{"compound": "amorphous In-Ga-Zn oxide (In:Ga:Zn = 2:1:2)", "system": "O atom (bonded to 2 In and 1 Zn; 2.73 Å from the defect) at an O vacancy holding two H (charge 0; as two H on metals; the missing O was bonded to 3 In and 1 Zn; nearest metals In at 2.0 Å, Zn at 2.1 Å, In at 2.2 Å, In at 2.3 Å and Zn at 3.6 Å)", "method": "HSE06 on r2SCAN geometries", "remark": "such values missed their lab check; a learned potential made the glass", "quadrupole coupling C_Q of ¹⁷O [MHz]": 3.11}
{"compound": "the aqueous cleavage of the In-P bond of In(OH)2(H2O)-PH2 (a cluster model of InP) by acid hydrolysis with H3O⁺", "system": "6 further explicit waters, etchant at 1 mol/L, hydrolysis", "method": "ωB97M-V/SMD//B3LYP-D4", "remark": "this method missed its lab check; the metal has fewer neighbors than in many solids, so may react far more easily than its film; the metal may hold too few waters; ωB97M-V's barriers on metals are below measured ones", "Gibbs energy barrier at 25 °C (largest rise from the reactants or any minimum reached first) [kJ/mol]": 88.0, "log10 of the Eyring rate per bond in s⁻¹ (25 °C, 1 mol/L of etchant)": -2.6}
{"compound": "cubic yttria", "space_group": "Ia-3", "system": "zirconium at the yttrium position neighboring an oxygen interstitial, most stable geometry for each charge state", "method": "DFT-HSE06", "remark": "not checked against measurements", "relaxation volume (charge -1, Fermi level at the valence band top) [Å³]": 0.9, "relaxation volume (charge -1, Fermi level at the conduction band bottom) [Å³]": -3.7, "slope of the formation energy with tensile biaxial strain in the (001) plane (charge -1, Fermi level at the valence band top, minimum over orientations) [meV/%]": -13, "slope of the formation energy with tensile biaxial strain in the (001) plane (charge -1, Fermi level at the valence band top, maximum over orientations) [meV/%]": -6, "slope of the formation energy with tensile strain under uniaxial stress along [110] (charge -1, Fermi level at the valence band top, minimum over orientations) [meV/%]": -27, "slope of the formation energy with tensile strain under uniaxial stress along [110] (charge -1, Fermi level at the valence band top, maximum over orientations) [meV/%]": 23}
{"compound": "anatase TiO2 with 1 Nd for Ti and 1 Ta for Ti in 16 formula units", "system": "lowest arrangement found, stress-free", "method": "DFT-PBEsol", "remark": "the same calculation in r2SCAN+rVV10 missed its lab check; the rutile cell is partly reconstructed; the rutile cell can't hold a distortion that may lower it; these methods wrongly put other TiO2 phases below rutile", "energy relative to the rutile phase [meV per formula unit]": -53.1}